formula & space group & functional & result & measured \\
\hline
V & Fddd, orthorhombic & r2SCAN & EFG Vzz (V) 3.13 ×10²¹ V/m²; EFG asymmetry (V) 0.70; V NQCC (absolute value) 3.94 MHz; highest-frequency V NQR line 0.799 MHz & - \\
C15 ZrCo₂ & - & r2SCAN & relative change in magnetic moment per unit volumetric strain, (dM/M)/(dV/V) 1.80; bulk modulus (K) 166 GPa & bulk modulus = 153 GPa \\
BiCrO3 & R3m & r2SCAN+U & electron effective mass m* 0.39 m_0 & - \\
Y3AlC & Pm-3m & r2SCAN & interband contribution to ε2 at 0.5 eV 26; interband contribution to ε2 at 0.75 eV 19; interband contribution to ε2 at 1 eV 16; interband contribution to ε2 at 1.25 eV 15; interband contribution to ε2 at 1.5 eV 13; interband contribution to ε2 at 2 eV 15 & - \\